Simulation summary

Crystal  System  Method  Remark  E_opt(-2 → -1) above E_V of 4H-SiC [eV]  Reorganization energy in the final charge state, q = -2 → -1 [eV]  Mass-weighted displacement ΔQ between charge states -1 and -2 [amu^½ Å]
interstitial C near the interface of SiO2 on 4H-SiC(11-20)  4.6 Å into the amorphous SiO2 from interface 2, bonded to 1 O + 1 Si at charge +2, bonded to 1 O + 2 Si at charge -2  DFT-HSE06  one site in one model; one charge is only metastable; not converged with the cell's size; this method missed its lab check  2.27  1.39  2.9